## Sc3Al5O12 (Ia-3d), gap: G0W0, wavelength: 193, thickness: 500
an independent-particle absorption spectrum (r²SCAN, shifted to G0W0's gap) results
calculated height of the onset of absorption above the band gap: 0.35 eV
refractive index at 193 nm: 2.02
birefringence at 193 nm: 0.000

## NbLiRb2Se4 (Fddd, No. 70)
an independent-particle absorption spectrum (r²SCAN+rVV10, shifted to HSE06's gap) results
calculated height of the onset of absorption above the band gap: 0.18 eV
birefringence at 589 nm: 0.140
refractive index at 589 nm: 2.38

## brookite TiO2, gap: G0W0, wavelength: 589, thickness: 500
an independent-particle absorption spectrum (r²SCAN, shifted to G0W0's gap) results
calculated height of the onset of absorption above the band gap: 0.40 eV
refractive index at 589 nm: 2.44
birefringence at 589 nm: 0.090
experimental value: refractive index = 2.583 (brookite, single crystal, lower of two listed indices), size of the birefringence = 0.12 (brookite)

## Ag2CdSiTe3S (Cm), gap: own, wavelength: 589, thickness: 500
r²SCAN results
calculated height of the onset of absorption above the band gap: 0.28 eV
calculated Kane energy of the transition across the least direct gap: 1.57 eV
refractive index at 589 nm: 3.21
birefringence at 589 nm: 0.318

## orthorhombic Mo3In2O12
an independent-particle absorption spectrum (r²SCAN, shifted to HSE06's gap) results
calculated height of the onset of absorption above the band gap: 0.08 eV
birefringence at 589 nm: 0.009
refractive index at 589 nm: 1.85

## ordered Ge0.5Si0.5S2 (I-4, No. 82)
an independent-particle absorption spectrum (r²SCAN+rVV10, shifted to HSE06's gap) results
calculated height of the onset of absorption above the band gap: 0.44 eV
birefringence at 589 nm: 0.057
refractive index at 589 nm: 2.44

## ordered MgTe0.75S0.25 (Pmm2, No. 25)
an independent-particle absorption spectrum (r²SCAN+rVV10, shifted to HSE06's gap) results
calculated height of the onset of absorption above the band gap: 0.44 eV
birefringence at 589 nm: 0.019
refractive index at 589 nm: 2.34

## TaLi7O6 (R3, No. 146), gap: HSE06, wavelength: 589, thickness: 500
an independent-particle absorption spectrum (r²SCAN, shifted to HSE06's gap) results
calculated height of the onset of absorption above the band gap: 0.23 eV
refractive index at 589 nm: 1.81
birefringence at 589 nm: 0.036

## Hf2La2O7 pyrochlore, gap: HSE06, wavelength: 589, thickness: 500
an independent-particle absorption spectrum (r²SCAN, shifted to HSE06's gap) results
calculated height of the onset of absorption above the band gap: 0.16 eV
refractive index at 589 nm: 2.03
birefringence at 589 nm: 0.000

## α-MnMoO4-type VCrO4 (C2/m, No. 12), gap: own, wavelength: 400, thickness: 500
r²SCAN+U results
calculated height of the onset of absorption above the band gap: 0.06 eV
calculated Kane energy of the transition across the least direct gap: 0.03 eV
refractive index at 400 nm: 2.97
birefringence at 400 nm: 0.278

## Ag2CdSiTe4 (I-4)
an independent-particle absorption spectrum (r²SCAN, shifted to HSE06's gap) results
calculated height of the onset of absorption above the band gap: 0.06 eV
birefringence at 589 nm: 0.019
refractive index at 589 nm: 3.48

## V4Al2O9 (P-3c1, No. 165)
an independent-particle absorption spectrum (r²SCAN, shifted to HSE06's gap) results
calculated height of the onset of absorption above the band gap: 0.00 eV
birefringence at 589 nm: 1.497
refractive index at 589 nm: 3.19